Formula, Case, Theory, Remark, Result
α-cristobalite SiO2(101) with 4.9 single silanols per nm², "band of the antisymmetric Si-H stretch of SiH2 bonded to Cl and O (one mode per cell) at the reacting site after the step O-SiMe3* + SiH2Cl2 → O-SiH2Cl* + SiMe3Cl (earlier: SiMe3(NMe2) binds at O-H and loses NMe2 as HNMe2), 1.6 nm² cell", r2SCAN+rVV10, not checked against measurements; the product may have lower forms, infrared band strength per cell for out-of-plane polarisation 1.4 km/mol
β-Si₃N₄(0001) with 6.0 NH₂/nm² and 6.0 NH/nm², "band of the antisymmetric Si-N stretch of N bonded to Hf and two Si (one mode per cell) at the reacting site after the step N-H* + N-Hf(NH2)3* → (N)2Hf(NH2)2* + NH3 (earlier: HfCl4 binds at N-H and loses Cl as HCl, then NH3 replaces the grafted group's Cl with NH2, releasing HCl (three times)), 1.5 nm² per periodic cell", rev-vdW-DF2, not checked against measurements; the product may have lower forms, infrared band strength per cell for out-of-plane polarisation 33 km/mol
otherwise H-passivated Si(001)-(2×1) surface, "band of the bend of GeH bonded to Ge and two Si (2 modes per cell) at the reacting site before the step Br* + H* → HBr(g) (at the two atoms of one dimer (Ge-Br and Ge-H)), 2.4 nm² per periodic cell", DFT (PBEsol), "not checked against measurements; rough, from few k-points", in-plane IR intensity per cell (x + y) 610 km/mol